Simulation summary

With transition-state theory on optB88-vdW//r2SCAN+rVV10, we obtain for the reaction HfCl4 → HfCl3* + Cl* at a full inhibitor layer of acetylacetone (enol) (bound by Hacac → C5H7O2* + ½ H2; 2.4 per nm²), less one molecule per cell, on clean (111) facet of Pt (in-plane cell area 1.67 nm², pressure of the gas 10 Pa) (remark: not checked against measurements; from a constrained structure, not a true saddle; the product can fall back, so it assumes a further step that takes 1 s; with estimated vibrations) a log10 of the net rate per site in s⁻¹, ignoring competing reactions (150 °C) of -3.9, a log10 of the net rate per site in s⁻¹, ignoring competing reactions (250 °C) of -2.9 and a log10 of the net rate per site in s⁻¹, ignoring competing reactions (350 °C) of -2.4. Calculations on the reaction [C4H12NSi]* + RuCpEt(CO)2 → [C4H12NSi]Ru(C5H5)Et(CO)* + CO (RuCpEt(CO)2 = dicarbonyl(cyclopentadienyl)(ethyl)ruthenium) at a full inhibitor layer of bis(dimethylamino)dimethylsilane (bound by SiMe2(NMe2)2 + H* → SiC4H12N* + C2H7N; 0.7 per nm²) on methylated amorphous SiO2 (a model of SiOCH), with 2.8 Si-CH3 and 1.4 OH per nm² (1.45 nm² cell, gas at 10 Pa) with transition-state theory on ωB97M-V//r2SCAN+rVV10 (remark: not checked against measurements; from a constrained structure, not a true saddle; one patch of a glass that a learned potential made; the slab may have a lower form; with estimated vibrations) yield a log10 of the net rate per site in s⁻¹, ignoring competing reactions (150 °C) of -22.2, a log10 of the net rate per site in s⁻¹, ignoring competing reactions (250 °C) of -18.2 and a log10 of the net rate per site in s⁻¹, ignoring competing reactions (350 °C) of -15.6.